First-principles data

tungsten gallium phosphide WGaP (C2), biaxially strained by +4.5% in the (001) plane by WC → average DOS within approximately ±0.2 eV of the Fermi level 0.332 states/eV per atom
NbMoW5 intermetallic (Cm) by WC → average DOS within approximately ±0.2 eV of the Fermi level 0.422 states/eV per atom
Pb5Bi2O2 (P4/mmm), on the lattice of Ba5Bi2O2 by SCAN (remark: doubtful) → average DOS within approximately ±0.2 eV of the Fermi level 0.129 states/eV per atom
VAl2 (I4/mmm) by PBEsol (remark: not the ground state) → average DOS within approximately ±0.2 eV of the Fermi level 0.962 states/eV per atom, ⟨vF⟩ 2.702 10⁵ m/s, DOS spin polarization near EF 23.29 %, maximum local spin moment 0.507 μ_B
MgYAg2 intermetallic (P4/mmm) by optB88-vdW → average DOS within approximately ±0.2 eV of the Fermi level 0.619 states/eV per atom, ⟨vF⟩ 5.314 10⁵ m/s
Lu5CSe4 (I4/m) by BLYP → average DOS within approximately ±0.2 eV of the Fermi level 0.487 states/eV per atom
WMoP2Sb2 (Cm), biaxially strained by -1.2% in the (001) plane by r2SCAN → average DOS within approximately ±0.2 eV of the Fermi level 0.182 states/eV per atom, total energy per atom referenced to zero strain 4.739 meV per atom, average of the two in-plane principal stresses (tension taken as positive) -3.549 GPa
titanium indium gallium carbide Ti4InGaC2 (R-3m) by PBEsol → average DOS within approximately ±0.2 eV of the Fermi level 0.350 states/eV per atom, modulus of rigidity (Hill average) 98.89 GPa, modulus of elasticity (Hill average) 240.8 GPa, c11 311.2 GPa, c12 71.50 GPa, c13 63.35 GPa